r2SCAN+rVV10 gives CeBr2Cl (Cmcm) an electron density of states mass of 37 m_e, an effective density of conduction states at 300 K of 5.7e+21 per cm³, a distance to the next conduction band of its spin of 0.00 eV, a hole density of states mass of 38 m_e, an effective density of valence states at 300 K of 6e+21 per cm³ and a distance to the next valence band of its spin of 0.00 eV.
DFT-r2SCAN predicts that the 119Sn nuclear gamma resonance (NGR) spectrum of Ti2Nb3Sn2 (No. 12) has an isomer shift against CaSnO3 or SnO2 (Sn) of 1.58 mm/s, a quadrupole splitting (Sn) of 0.45 mm/s, a field gradient Vzz (Sn) of -5.28 ×10²¹ V/m² and a field gradient's asymmetry (Sn) of 0.43.
DFT-r2SCAN gives Ce2O2S (No. 164) an electrons per atom (filled shells, S 3p) of 4.7 and a band centre from the valence band top (filled shells, S 3p) of -3.83 eV.
r2SCAN+rVV10 gives BaPd2As (No. 141) a colour CIELAB (L*) of 68, a colour CIELAB (a*) of 2, a colour CIELAB (b*) of 2 and a colour CIELAB (C*) of 3.